Computed values

Formula  Symmetry  Case  Theory  Result
In₂Ni₆SbSn  P2, No. 3  Al replacing In (site 2 of 2), sublattice concentration 1/6  r2SCAN  length of lattice vector a 4.150 Å; b 7.180 Å; c-axis lattice parameter 5.096 Å; doped-site bond distance d_avg, averaged over the 8 nearest neighbours 2.599 Å; volume change per atom -1.233 %
AlLa₅Mg₄  P4/mmm, No. 123  -  r2SCAN  length of lattice vector a 3.924 Å; c-axis lattice parameter 19.97 Å; density ρ 4.422 g/cm³; average nearest-neighbor distance 3.394 Å; minimum interatomic distance 3.306 Å
La₄Si₃  I-43d, No. 220  Ca replacing La, 12.5% Ca substitution  r2SCAN  length of lattice vector a 9.313 Å; doped-site bond distance d_avg, averaged over the 9 nearest neighbours 3.372 Å; volume change per atom -1.076 %
W3MoSi2C6  P3m1  -  r2SCAN  length of lattice vector a 3.112 Å; c-axis lattice parameter 17.07 Å
KScS2  R-3m  P substituting for S, 1 in 14  r2SCAN  length of lattice vector a 3.853 Å; c-axis lattice parameter 21.66 Å; doped-site bond distance d_avg, averaged over the 3 nearest neighbours 2.648 Å; volume change per atom 0.931 %
CaF₆Ti  C2/m, No. 12  Y replacing Ca, sublattice concentration 1/4  r2SCAN  length of lattice vector a 10.09 Å; b 5.833 Å; c-axis lattice parameter 5.829 Å; doped-site bond distance d_avg, averaged over the 6 nearest neighbours 2.175 Å; volume change per atom 0.256 %
InPS₂Se₂  P1, No. 1  Bi replacing S (site 1 of 2), sublattice concentration 1/12  HSE06  length of lattice vector a 5.944 Å; b 6.006 Å; c-axis lattice parameter 6.287 Å; mean distance between the dopant and the closest atom 2.642 Å; volume change per atom 2.211 %
Rh4SiP  R-3m  -  r2SCAN  length of lattice vector a 3.923 Å; c-axis lattice parameter 19.11 Å
Ti4NbNi3Ge4  Pm  Au substituting for Ni (3-fold site), 1 in 6  r2SCAN  length of lattice vector a 6.491 Å; b 3.681 Å; c-axis lattice parameter 7.505 Å; doped-site bond distance d_avg, averaged over the 3 nearest neighbours 2.558 Å; volume change per atom 2.241 %
Cl₆GeLi₂Pb  R3, No. 146  Zn replacing Li (site 1 of 2), sublattice concentration 1/6  r2SCAN  length of lattice vector a 6.848 Å; c-axis lattice parameter 18.10 Å; doped-site bond distance d_avg, averaged over the 6 nearest neighbours 2.524 Å; volume change per atom -1.362 %
A15 IrMo₃  -  Zn replacing Ir, sublattice concentration 1/8  r2SCAN  length of lattice vector a 4.962 Å; doped-site bond distance d_avg, averaged over the 12 nearest neighbours 2.745 Å; volume change per atom -0.342 %
GeHfO₈Ti₂  Pmm2, No. 25  F replacing O (site 6 of 8), sublattice concentration 1/32  r2SCAN  length of lattice vector a 3.795 Å; b 3.841 Å; c-axis lattice parameter 9.797 Å; doped-site bond distance d_avg, averaged over the 5 nearest neighbours 2.272 Å; volume change per atom 0.495 %